Calculated properties

We ran phonons alone in PBEsol, at 300 K on SrCd2Ge2 (I4/mmm) and found that its mean free path of electrons at 300 K is 4.6 nm.
We ran GGA-PBEsol on AuCsHg$_3$Yb (#156) and found that its formation energy is -0.41 eV per atom.
When F$_4$HgIn (#2) is calculated with HSE, the calculated least direct gap is 4.22 eV and the calculated band gap with spin-orbit coupling is 3.84 eV.
When NaSrBi (P63/mmc) is calculated with HSE06 with spin-orbit coupling, the band gap by HSE06 with spin-orbit coupling is 0.35 eV, the inversion energy by HSE06 (negative if inverted) is -0.67 eV and the topological band gap by HSE06 is 0.35 eV.
When ullmannite-type IrSbSe (#198) is calculated with HSE, the calculated band gap is 1.91 eV.
We ran GGA-PBEsol on Sc3Ru2Ge3 (Cmcm) and found that its magnetic moment is 0.00 μB per atom.
We ran PBE, averaged at 300 K on CuKS$_3$Zr (#63) and found that its mean hole mass is 0.655 mₑ.
We ran GGA-PBEsol on Na$_2$NbO$_6$V (#146) and found that its formation energy is -2.41 eV per atom.
We ran r2SCAN+rVV10 on Bi$_2$ClCrS$_4$ (#12) and found that its hole mass in the heaviest direction is 3.68 mₑ, its holes' distance to the next band at their edge is 0.25 eV, its electrons' least distance to the next band, among the states near their edge is 0.13 eV and its holes' least distance to the next band, among the states near their edge is 0.01 eV.
When Ti2CCl2 (P-3m1) is calculated with r2SCAN+rVV10, from the optical spectrum, the plasma energy of the free electrons is 2.58 eV.
We ran r²SCAN on Cs$_2$NaO$_8$Ta (#121) and found that its electronic permittivity is 2.71, its lowest optical vibration at Γ is -39 cm⁻¹ and its highest vibration at Γ, with the longitudinal shift is 896 cm⁻¹.
When anhydrite (CaSO4) (Cmcm) is calculated with GGA-PBEsol, the calculated band gap is 6.07 eV.
When B$_3$MoSc (#63) is calculated with r2SCAN with the coupling to phonons, the Sommerfeld coefficient γ in r2SCAN is 2.70 mJ/(mol K²).
When BCaRh$_6$Si$_3$ (#187) (temperature: 300) is calculated with PET-OMAD, anharmonic (SCPH), on a structure that the potential relaxed and DFT didn't, the lowest static frequency in the superlattice at 300 K by SCPH in a learned potential is 48 cm⁻¹, the static frequency of the softest mode that doubles the cell at 300 K by SCPH in a learned potential is 48 cm⁻¹, the anharmonicity σ at 300 K by SCPH in a learned potential is 0.21, the vibrational free energy at 300 K by SCPH in a learned potential is 3.2 meV per atom and the temperature from which it is stable by SCPH in a learned potential is 0.0 K.
We ran a calculation of effective masses (r2SCAN on HSE06's structure, without spin-orbit coupling) on lanthanum tantalate (#36) and found that its hole mass in the lightest direction is 1.46 mₑ, its hole mass in the heaviest direction is 21.34 mₑ, its holes' distance to the next band at their edge is 0.22 eV, its electrons' least distance to the next band, among the states near their edge is 0.00 eV and its holes' least distance to the next band, among the states near their edge is 0.00 eV.
When N$_3$TaY$_2$ (#12) is calculated with r2SCAN, from the Fermi surface, the mean plasma frequency is 4.81 eV.
We ran a learned potential, which relaxed it where DFT didn't on Cs$_3$Tl$_5$ (#63) and found that its volume, as a learned potential alone relaxes it is 46.39 Å³ per atom, its formation energy, as a learned potential alone relaxes it is -0.078 eV per atom and its energy above rivals, as a learned potential alone relaxes it is 100 meV per atom.
We ran r²SCAN on OTeZr (#129) and found that its calculated Kane energy of the transition across the least direct gap is 0.00 eV and its calculated height of the onset of absorption above the band gap is 0.49 eV.
We ran rev-vdW-DF2 on Bi$_2$GeI$_2$ (#166) and found that its density is 6.70 g/cm³, its energy above competing phases is 78 meV/atom and its states at Fermi level is 0.00 per eV per atom.
When L-SbOF (Pnma) is calculated with HSE, the calculated band gap is 4.48 eV.
When fluorite-type scandium dihydride is calculated with r²SCAN, the density is 2.89 g/cm³, the energy above competing phases is -33 meV/atom, the cohesive energy is 3.65 eV/atom and the states at Fermi level is 0.22 per eV per atom. Experimentally, it has a density of 2.851 g/cm³ (CaF2 type, 298 K).
When CdCs$_2$O$_7$P$_2$ (#62) is calculated with an independent-particle absorption spectrum (r2SCAN, shifted to HSE06's gap), the birefringence at 589 nm is 0.009, the refractive index at 589 nm is 1.60 and the calculated height of the onset of absorption above the band gap is 0.71 eV.
When CuLuS$_2$ (#62) is calculated with HSE, the calculated least direct gap is 2.78 eV.
When Na2Nb2TeS3 (P3m1) (temperature: 300) is calculated with Boltzmann equation in PET-MAD, on a structure that the potential relaxed and DFT didn't, the mean lattice thermal conductivity at 300 K by the Boltzmann equation in a learned potential is 8.13 W/(m K), the lattice thermal conductivity in its best direction at 300 K by the Boltzmann equation in a learned potential is 11.41 W/(m K), the lattice thermal conductivity in its worst direction at 300 K by the Boltzmann equation in a learned potential is 1.58 W/(m K), the ratio of the best direction's lattice thermal conductivity to the worst's at 300 K by the Boltzmann equation in a learned potential is 7.23, the mean lattice thermal conductivity with one isotope of each element at 300 K by the Boltzmann equation in a learned potential is 8.25 W/(m K) and the mean width of the phonons, as a share of their frequency, at 300 K by the Boltzmann equation in a learned potential is 1.0 %.